compound	case	functional	remark	result
wurtzite-type AlN with strontium substituted on 12.5% and titanium on 12.5% of the cation sites	no applied stress, one SQS realization with cell contents Al36Sr6Ti6N48	r2SCAN+rVV10	-	static permittivity perpendicular to c (at fixed strain) 10.28; static permittivity along c (at fixed strain) 11.90
HfO2(-111) (monoclinic, hydroxylated, 2.3 terminal OH nm⁻² + 2.3 bridging OH nm⁻²)	surface Hf atom (bonded to 6 O, and to O of the adsorbate; 1.8 Å below the adsorbate-free surface's top heavy atom) beside intact adsorbed EtOH, coverage 0.76 × 10¹⁴ cm⁻²	r2SCAN+rVV10	-	shortest bond length Hf-O 2.06 Å; longest bond length Hf-O 2.25 Å; bond length Hf-O (to the adsorbate) 2.28 Å
clean silver (111) surface	ordered monolayer of the thiol C18H38S (R-SH → RS* + ½ H2, R = octadecyl), 5.56 molecules per square nanometre, with 2 in the computational cell	BEEF-vdW on rev-vdW-DF2 geometries	this kind of calculation missed its lab check; without the metal adatoms that real thiolates bind; such changes were mostly too negative	change in work function on coating -0.69 eV
α-quartz SiO2	C-on-O substitution, ground-state configuration in each charge state	HSE06	not checked against measurements	change in formation energy at a hydrostatic volume change of -1.5% (charge -2, Fermi level at the valence band top) 11 meV; change in formation energy at a hydrostatic volume change of +1.5% (charge -2, Fermi level at the valence band top) -11 meV; change in formation energy at -2% biaxial strain in the (001) plane (charge -2, Fermi level at the valence band top) 29 meV; change in formation energy at +2% biaxial strain in the (001) plane (charge -2, Fermi level at the valence band top) -47 meV; change in formation energy at -1% strain under uniaxial stress along [100] in the most favourable orientation (charge -2, Fermi level at the valence band top) -19 meV; change in formation energy at +1% strain under uniaxial stress along [100] in the most favourable orientation (charge -2, Fermi level at the valence band top) -52 meV